Simulation summary

Q: What does PBEsol give for a two-dimensional crystal of ordered MoSeS0.5Te0.5?
A: The theoretical band gap is 1.40 eV.

Q: What does TASK give for CuAu-ordered GaAlN2 (P-4m2)?
A: The theoretical band gap is 4.17 eV.

Q: What does r2SCANh give for tetragonal Ca2TiSiO6 (P4/mmm) (P4/mmm ordered phase, 33% dissimilar pairs)?
A: The theoretical band gap is 2.93 eV.

Q: What does HSE06@PBE give for monoclinic Y2HfGeO7 (Cm) (uniaxially strained by -0.8% along [010])?
A: The theoretical band gap is 6.07 eV.